Computed values

Task: estimate the r2SCAN meta-GGA result for an O atom (neighbours In at 2.08 Å (which has 4 O), In at 2.18 Å (5 O), In at 2.28 Å (6 O), In at 2.33 Å (5 O); 2.65 Å from the defect) at an O vacancy (charge +2; the missing O was bonded to 3 In and 1 Ga; nearest metals In at 1.7 Å, Ga at 2.5 Å, In at 2.5 Å, In at 2.6 Å and Zn at 3.0 Å) in amorphous InGaZnO4 of low density (5.53 g/cm³) (remark: not checked against measurements; a learned potential made the glass; includes a lasting rearrangement of the glass; without the cell's charged background, about 0.2 eV higher per unit of positive charge; with the core hole its sign may differ).
Answer: initial-state O 1s core-level shift (CLS) from the mean O binding energy in the defect-free film 0.24 eV and O 1s binding energy shift in the initial-state approximation, relative to the same atom without the defect 0.40 eV